First-principles data

We ran r²SCAN on TiIrO<sub>4</sub> (space group I4<sub>1</sub>md, tetragonal) and found that its Hill-averaged shear modulus G<sub>H</sub> is 91.70 GPa, its Young's modulus E in the Hill approximation is 246.6 GPa, its C<sub>11</sub> is 504.8 GPa, its C<sub>12</sub> is 51.53 GPa, its C<sub>13</sub> is 223.2 GPa and its C<sub>33</sub> is 376.2 GPa. When a Zr-for-Y substitution (ZrY) in YAgS<sub>2</sub> (space group P2<sub>1</sub>2<sub>1</sub>2<sub>1</sub>, orthorhombic) (25% Zr doping) is calculated with r²SCAN (remark: doubtful: the moment doesn't fit the electron count, so bands are partly filled on this k-mesh), the total magnetization of the cell is 0.718 μ_B and the maximum local spin moment is 0.352 μ_B. We ran r²SCAN on a (11-20) slab of RbZnP (space group P-6m2, hexagonal) (t<sub>film</sub> = 10.1 Å) and found that its surface formation energy is 0.47 J/m^2. When a free-standing 2D crystal of Zr<sub>3</sub>NbS<sub>8</sub> (space group R-3m, rhombohedral) (2L) is calculated with rVV10, the vacuum work function is 5.57 eV. We ran r²SCAN on a neutral Zn monovacancy (VZn) in MgZnS<sub>2</sub> (space group I-42d, tetragonal) (32 atoms/cell) and found that its total magnetization of the cell is 2 μ_B and its maximum local spin moment is 0.321 μ_B. We ran DSH on a Te-for-I substitution (TeI) (next to 3 Cs, 1 In and 2 Rb) in Cs<sub>2</sub>RbInI<sub>4</sub> (space group P2/m, monoclinic) (1/16 substitution) and found that its calculated highest occupied to lowest unoccupied eigenvalue gap is 2.564 eV, its total magnetization of the cell is 1 μ_B and its maximum local spin moment is 0.292 μ_B. We ran HSE on Ag<sub>2</sub>CdGeTeS<sub>3</sub> (space group P1, triclinic) and found that its calculated density is 5.108 g cm⁻³, its avg. NN distance r<sub>NN</sub> is 2.399 angstrom, its cell length a is 5.939 angstrom, its cell length b is 6.040 angstrom, its lattice parameter c is 6.986 angstrom and its mean bond length at the Te site for 4-fold coordination is 2.733 angstrom. We ran AM05 on NaLi7 (space group Im-3m) and found that its cell volume per atom is 22.8 A^3/atom. We ran SevenNet-0 (machine-learned potential) on a Hf-for-Sc substitution (HfSc) in cubic Laves phase ScAl<sub>2</sub> (1/8 substitution) and found that its energy of substitution is 0.14 eV. We ran GGA-PBEsol on LaPtAl (space group Pnma, orthorhombic) and found that its mean density of states in a window of roughly ±0.4 eV centred on E<sub>F</sub> is 0.561 states/eV per atom. We ran GGA-PBEsol on RhCuAg<sub>7</sub> (space group Imm2, orthorhombic) and found that its longitudinal sound velocity v<sub>l</sub> (polycrystalline) is 4.152 km s⁻¹, its transverse acoustic velocity v<sub>T</sub> in polycrystalline form is 1.884 km s⁻¹ and its θ<sub>D</sub>^el is 252.5 K. We ran LDA on a (10-11) slab of Pt<sub>2</sub>Ag (space group P-3m1, trigonal) (t<sub>film</sub> = 13.6 Å) and found that its mean density of states in a window of roughly ±0.2 eV centred on E<sub>F</sub> is 1.057 states/eV per atom.